First-principles data

At the DFT-PBEsol level, a sheet of Nb3ReSe8 shows a work function of 5.33 eV.

According to HSE12s, the (100) surface of CuZn<sub>8</sub> (I4/mmm, No. 139) (slab thickness = 8.0 Å) (remark: doubtful: it includes the strain energy of another functional's geometry) has a surface energy of 0.78 J/m².

At the SevenNet-0 (machine-learned potential) level, KV<sub>2</sub>Br<sub>3</sub>Cl<sub>3</sub> (Cm, No. 8) shows a bulk modulus of 15 GPa.

At the DFT (r2SCAN) level, Cu substituting for Hg (next to 2 Se and 2 Te) in MgHg3Se2Te2 (Pmm2) (1 in 12) shows a calculated gap between filled and empty levels of 0.000 eV.

According to DFT-PBEsol, Mn<sub>3</sub>Ir<sub>2</sub>Se<sub>8</sub> (C2/m, No. 12) (remark: not the ground state) has a volume of 20.7 Å³ per atom.

At the DFT-PBEsol level, a neutral C interstitial (C<sub>i</sub>) in Mn<sub>3</sub>Ir (Pm-3m, No. 221) (32-atom supercell) (remark: doubtful) shows a density of states within about 0.4 eV of the Fermi level of 1.111 states/eV per atom, a spin polarisation near the Fermi level of 2.80 %, a net spin moment of the cell of 1.05 μB and a largest spin moment on one atom of 1.136 μB.

According to DFT (r2SCAN), the (100) surface of CoPt<sub>8</sub> (I4/mmm, No. 139) (slab thickness = 4.1 Å) has a work function of 4.97 eV.

According to DFT-PBEsol, Sr<sub>3</sub>Mg<sub>2</sub>Al<sub>4</sub> (C2/m, No. 12) has a lowest optical phonon at the zone centre (negative if imaginary) of 35.10 cm⁻¹.

According to r2SCAN+SOC, a neutral Ba-on-Rh antisite (5-fold site) in BaRh6Ge4 (P-6m2) (33-atom cell) has a density of states within about 0.4 eV of the Fermi level of 0.420 states/eV per atom.

According to BEEF-vdW, a neutral H interstitial (H<sub>i</sub>) in Sc<sub>2</sub>Pd<sub>2</sub>Ge<sub>3</sub> (P2<sub>1</sub>/m, No. 11) (relative to the pure elements, supercell of 28 atoms) (remark: doubtful: it includes the strain energy of another functional's geometry) has a formation energy of 0.51 eV.

At the PET-OMAD-S (machine-learned potential) level, the (11-20) surface of GeSi5C2 (P3m1) (6.7 Å film) shows a surface energy of 0.76 J/m².

According to DFT-PBEsol, vanadium-site Ge (Ge<sub>V</sub>) in CsVCl<sub>6</sub> (F-43m, No. 216) (1 in every 4 substituted) (remark: doubtful) has a net spin moment of the cell of 0.499 μB and a largest spin moment on one atom of 0.049 μB.